Computed values

We ran ωB97M-V//r²SCAN+rVV10 with a CCSD(T) cluster correction on the etch step (*O)SiF3 + Cl2(g) → *OCl + SiClF3(g) (Cl2 breaking the last Si-O back bond; once the site has reacted with 2 HF) on a-SiO2 with 4.1 F/nm² (Si site with initial d(Si–F) = 1.56, 1.57, 1.57 Å and d(Si–O) = 1.60 Å, 1.45 nm² supercell) (remark: r2SCAN+rVV10 missed its lab check on barriers; a lower path may exist; one patch of a glass that a learned potential made; one site of one small amorphous model; the surface is metastable, as it has a lower form) and found that its ΔE‡ relative to the adsorbed state is 3.59 eV, its ETS relative to the separated reactants is 3.35 eV, its reverse barrier from the adsorbed products is 1.77 eV and its effective activation energy Ea,eff (largest uphill climb from any state to a later one, desorption included) is 3.59 eV.

We ran HSE06 ΔSCF on r²SCAN geometries on the nearest metal to an H on metal at interstitial H (charge -1) in amorphous oxide with a metal composition of In:Ga:Zn = 3:1:1 (remark: not checked against measurements; a learned potential made the glass; some sites aren't minima in HSE06; some sites include a lasting rearrangement of the glass; most sites probably have a lower form) and found that its 1σ spread of the In 3d core-level binding-energy shift over 18 sites where that atom is In is 0.18 eV.

When the reaction In-O + HF → In-F + H-O of one molecule with one In-O bond in a-InGaZnO4 (a single bond of length 2.12 Å selected for low TS energy, target In bound to 6 O, departing O bound to 1 Zn plus 2 In at 116° and 138° from the bond) is calculated with PBE0-D3(BJ) on r²SCAN+rVV10 geometries (remark: a learned potential made the glass), the computed zone-center band gap of the bare supercell before adding the molecule is 3.24 eV.

We ran HSE06 on the Cl_O-O_i complex in m-ZrO2 (charge -2, spin 1/2, on the O site with 3 Zr at a mean 2.09 Å, about C1 symmetry, nucleus: Zr with 7 O at 2.05 to 2.28 Å, 5.63 Å from the atom with the most spin) and found that its N↑ − N↓ in the atom's Voronoi cell is 0.004 electrons, its integrated s spin density inside the atomic PAW sphere is 0.001 electrons and its d-projected spin magnetization within the atom's PAW sphere is 0.003 electrons.

We ran r2SCAN on interstitial Zn at the perfect screw dislocation in Si (Fd-3m) (Burgers vector 1/2⟨110⟩, line along ⟨110⟩, core structure: glide set, reconstructed with a double period, one defect per 15.4 Å of line) (remark: not checked against measurements) and found that its ε(+2/+1) − E_VBM in the bulk is 0.03 eV and its ε(+1/0) − E_VBM in the bulk is 0.40 eV.

When an O atom (bonded to 3 Ga; 3.76 Å from the defect) at interstitial H (charge +1; as a hydroxyl; nearest metals Ga at 2.5 Å, Ga at 2.6 Å, Ga at 3.1 Å, Ga at 3.4 Å and Ga at 3.5 Å) in amorphous oxide of Ga and Zn in the atomic ratio 5:1 is calculated with r2SCAN (remark: not checked against measurements; a learned potential made the glass; without the cell's charged background, about 0.2 eV higher per unit of positive charge; with the core hole its sign may differ), the initial-state O 1s binding energy relative to the average for oxygen in the defect-free film is 0.07 eV and the O 1s binding energy shift in the initial-state approximation, relative to the same atom without the defect is 0.27 eV.

When Ir on Ti's site in tetragonal SrTiO3 (I4/mcm) (net spin 3 μB at charge +2 and 2 μB at charge +1) is calculated with DD-r²SCAN + one-dimensional multiphonon theory with HSE06 coupling (remark: the carrier changes its orbital on the way; depends on the cell's size; may include a distortion of the host itself; depends on where the coupling is taken; such values missed their lab check badly, and real capture can be far faster), the hole trapping cross-section at 300 K, direct multiphonon mechanism, trap charge +1 before capture is 8.1e-18 cm².

We ran r2SCAN on Cl on O's site next to interstitial H in Cu2O (Pn-3m) (charge -2, C1 symmetry, local vibrational mode: the highest of 3, mainly a stretch of Cu-H) (remark: the structure may be metastable in r2SCAN) and found that its change in harmonic wavenumber upon deuteration at the defect's H site is -466.3 1/cm and its H/D wavenumber ratio in the harmonic approximation on deuteration of the defect is 1.406.

When the reaction Sn(CH3)2* + F* + CH4(g) → Sn(CH3)3* + HF(g) at a top Sn atom (originally bonded to 5 O and 1 F) on surface-fluorinated rutile-type SnO2(110) with an areal F density of 9.3 nm⁻² (1.29 nm² slab cell) is calculated with r²SCAN+rVV10 (remark: not checked against measurements; a state may be metastable; sensitive to the slab's thickness), the ΔE_uptake of the ligand is 1.56 eV.

We ran r²SCAN+rVV10//rev-vdW-DF2 on the elementary step Ni(CH2CHCH2)* + * → Ni(CH2CHCH)* + H* on Ni(111) (remark: this method puts whole depositions too far uphill) and found that its reaction energy relative to isolated adsorbed species, without coadsorbate interactions is -0.18 eV.

When amorphous indium gallium zinc oxide (In:Ga:Zn = 3:1:2 in atomic ratio) with interstitial oxygen (where, in charge state 0, a peroxide bond joins an O lying 1.93 Å from Zn and 2.44 Å from In to an O lying 2.27, 2.31 and 2.32 Å from three In atoms) is calculated with HSE06 (relaxed in HSE06) (remark: a learned potential made the glass; not checked against measurements, and a related check on crystals missed; one site in one model; includes a lasting rearrangement of the glass; a lower form of another sort isn't counted), the effective U parameter (correlation energy) is -0.93 eV.

We ran r2SCAN on the Mg_Hf-Si_Hf complex in HfZrO4 (Pc) (polar orthorhombic phase, Hf and Zr in alternate (001) planes, charge -2, C1 symmetry, local vibrational mode: the 3rd highest of 3, mostly of atoms other than the defect's Si) and found that its squared amplitude of the normalised mass-weighted eigenvector on one O atom at a distance of 1.65 Å from the defect Si is 0.45, its squared amplitude of the normalised mass-weighted eigenvector on one O atom at a distance of 1.64 Å from the defect Si is 0.20, its squared amplitude of the normalised mass-weighted eigenvector on one O atom at a distance of 1.60 Å from the defect Si is 0.17, its squared amplitude of the normalised mass-weighted eigenvector on one O atom at a distance of 1.69 Å from the defect Si is 0.08 and its mode kinetic energy fraction on the defect Si is 0.04.

We ran HSE06 on a single O vacancy in the near-interface region of an amorphous SiO2/(010)-oriented β-Ga2O3 structure (0.8 Å into the β-Ga2O3 from interface 1, at a site bonded to 2 Ga + 1 Si, Fermi level at the VBM of β-Ga2O3, against O2 molecules) (remark: one site in one model; not checked against measurements) and found that its formation energy of the defect with charge q = +1 is 2.31 eV and its formation energy of the defect with charge q = 0 is 5.17 eV.

When (01-12) cleavage through a layer of substitutional Sc on Al sites in Al2O3 (R-3c) (corundum-type structure, 2.05 Sc per nm² or 1 per 2 primitive cells of the plane, neutral cell, cut between atomic planes 1.35 Å apart, with O outermost on both sides) is calculated with r2SCAN, the unrelaxed separation energy at an opening displacement of 2.2 Å is 4.498 J m⁻² and the unrelaxed cleavage energy at full separation is 4.734 J m⁻².

We ran PBEsol on one adsorbed Na atom on the bare (10-10) surface of GaN (remark: the same calculation in r2SCAN+rVV10 missed its lab check on metal adatoms) and found that its atomic adsorption energy with respect to the isolated atom (negative means binding) is -1.589 eV.

We ran harmonic transition-state theory on rev-vdW-DF2 on the reaction AlH3(N(CH3)3)* → AlH2(N(CH3)3)* + H* on Al/Ni-terminated NiAl(110) precovered with 3.0 Me-amd per nm² (1.64 nm² cell, Me-amd: N,N'-dimethylacetamidinate) (remark: this method missed its lab check on clean surfaces' barriers; getting through the layer probably has a higher barrier; may be too fast, as any rise to the separated fragments isn't counted) and found that its log10 of the forward rate constant in s⁻¹ at 200 °C is 8.7, its log10 of the forward rate constant in s⁻¹ at 300 °C is 8.9, its log10 of the forward rate constant in s⁻¹ at 400 °C is 9.1 and its log10 of the reactive uptake coefficient at 300 °C, excluding site blocking by the layer is -3.7.